LDA predicts that a two-dimensional crystal of BiSb3Se2Te4 (remark: doubtful: it includes the strain energy of another functional's geometry) has a ΔEf of -0.12 eV/atom.
PBEsol predicts that Sc2Pt3Si2 (space group Pbam) has a ΔEf of -1.25 eV/atom.
vdW-DF-cx predicts that a two-dimensional crystal of Ti2Sn3S10 (space group C2/m) (layer count 1) (remark: doubtful: it includes the strain energy of another functional's geometry) has a ΔEf of -0.83 eV/atom.
PBEsol predicts that VMoN2 (space group P3m1) has a ΔEf of -0.99 eV/atom.
PET-OMat-S (machine-learned potential) gives Ti2Sb (space group I4/mmm) a ΔEf of -0.47 eV/atom.
RPBE gives Sn2PbSeTe2 (space group P3m1) (remark: doubtful: it includes the strain energy of another functional's geometry) a ΔEf of -0.31 eV/atom.
PBEsol predicts that RbZnBr3 (space group P63/mmc) has a ΔEf of -1.34 eV/atom.
PW91 gives Ti3F6Br2Cl4 (space group C2/m) (remark: doubtful: it includes the strain energy of another functional's geometry) a ΔEf of -2.42 eV/atom.
r2SCAN predicts that CoNiSi2 (space group Pmc21) has a ΔEf of -0.46 eV/atom.
PET-OMat-S (machine-learned potential) gives Fe2Co3Ni3 (space group Pmmm) a ΔEf of -0.05 eV/atom.
PBEsol gives Zr4CN (space group Cmmm) a ΔEf of -1.03 eV/atom.
MACE-MPA-0 (machine-learned potential) gives Zn3CdO4 (space group Pm-3m) a ΔEf of -1.28 eV/atom.